DFT results

At the r2SCAN+rVV10 level, CoTa2Te6 (C2/m, monoclinic) shows a ΔEf of -0.25 eV per atom.

At the r²SCAN level, Cu4SrY (C2/m, monoclinic) shows a ΔEf of -0.11 eV per atom.

At the HSE06 level, Ga7Ti8IrO28 (P1) shows a ΔEf of -2.46 eV per atom.

At the r2SCAN+rVV10 level, Br2SiSr8Te5 (I4/mmm, tetragonal) shows a ΔEf of -1.79 eV per atom.

At the r2SCAN+rVV10 level, TlLaMgTeO6 (P4/nmm) shows a ΔEf of -2.29 eV per atom.

According to r²SCAN, CaHf2N2 (C2/m, monoclinic) has a ΔEf of -1.35 eV per atom.

At the r²SCAN level, Bi3GeVMoO12 (Cc) shows a ΔEf of -1.89 eV per atom.

According to r²SCAN, Hg2Ni3Sn (Fmm2, orthorhombic) has a ΔEf of -0.01 eV per atom.

According to r²SCAN, magnesium gallate (Pnma, orthorhombic) has a ΔEf of -2.26 eV per atom.

According to r²SCAN, Al2Be2In3N9Si2 (P1, triclinic) (spin-unpolarized) has a ΔEf of -0.97 eV per atom.

According to r²SCAN, PaGe2 (Cmcm) has a ΔEf of -0.45 eV per atom.

At the r2SCAN+rVV10 level, AgBr24Cl12Sr12Tl11 (Cm, monoclinic) shows a ΔEf of -1.93 eV per atom.

At the r²SCAN level, Nd8O32SiV7 (I222, orthorhombic) shows a ΔEf of -3.21 eV per atom.

According to PBEsol, Au8Mg8OsSn10 (I-4m2, tetragonal) has a ΔEf of -0.36 eV per atom.

According to r2SCAN+rVV10, O28S4TcTe7 (P1, triclinic) has a ΔEf of -1.29 eV per atom.

According to r2SCAN+rVV10, F8MnPb (C2/m, monoclinic) has a ΔEf of -2.32 eV per atom.